Calculated properties

Compound; Space group; System; Method; Remark; Charge-state transition level (1-/3-) referenced to the VBM [eV]; d(E_T − E_V)/dp, -1/-3 level [meV/GPa]; Pressure derivative of the (-1/-3) level depth below the conduction-band minimum [meV/GPa]
o-HfO2; #29; Y-Si pair (YHf–SiHf), lowest-energy configuration for each charge state; r²SCAN; "the pair may not be bound; not checked against measurements"; 4.44; 21; -9